First-principles data

PBEsol (partly with r²SCAN force constants) + T-matrix gives interstitial Al in 3C-SiC in F-43m (charge +3) (remark: not checked against measurements; the defect's scattering is probably a little low; a charged defect's resonance can depend on the cell's size) a first (lowest) phonon-scattering resonance frequency, from phase shifts, whether sharp or broad of 10 THz.

PBEsol (partly with r²SCAN force constants) + T-matrix predicts that the point defect Ag$_{\mathrm{i}}$ in silicon (charge +1) (remark: not checked against measurements) has a first (lowest) phonon-scattering resonance frequency, from phase shifts, whether sharp or broad of 2.0 THz.

r²SCAN + T-matrix predicts that the point defect Co$_{\mathrm{C}}$ in cubic diamond (carbon) (charge +1) (remark: not checked against measurements) has a first (lowest) phonon-scattering resonance frequency, from phase shifts, whether sharp or broad of 8.1 THz.